Q: What does r2SCAN give for ZrNbReSiO10 (P42)?
A: The formation energy is -2.52 eV atom⁻¹.

Task: estimate the r2SCAN result for Fe2AlB2 (Cmmm).
Answer: formation energy -0.31 eV atom⁻¹

Task: estimate the r²SCAN+U result for Cr2MoO6 (P42/mnm).
Answer: formation energy -2.17 eV atom⁻¹

Task: estimate the r²SCAN+rVV10 result for 2H-MoSe2.
Answer: formation energy -0.75 eV atom⁻¹
Measurements on MoSe2 (P63/mmc) find a formation enthalpy of -234.4 kJ/mol (298 K, fluorine combustion calorimetry).

Q: What does r2SCAN give for ScRh2Al (Fm-3m)?
A: The formation energy is -1.16 eV atom⁻¹.

Task: estimate the r2SCAN result for V4Mn3Al (R3m) (spin polarisation off).
Answer: formation energy -0.12 eV atom⁻¹

Q: What does r²SCAN+rVV10 give for ScHf4GaSb2 (I4/mcm)?
A: The formation energy is -0.67 eV atom⁻¹.

Q: What does r2SCAN give for NaSnCl3 (R3c)?
A: The formation energy is -1.52 eV atom⁻¹.

Q: What does r2SCAN give for NiBe6 (R-3)?
A: The formation energy is -0.13 eV atom⁻¹.

Q: What does r²SCAN+rVV10 give for CdBe4Te5 (P-4m2)?
A: The formation energy is -0.44 eV atom⁻¹.

Task: estimate the r2SCAN result for Sc3NCl3 (I4132).
Answer: formation energy -2.01 eV atom⁻¹

Q: What does r2SCAN give for Sc2AlZr2N5 (C2/m)?
A: The formation energy is -1.85 eV atom⁻¹.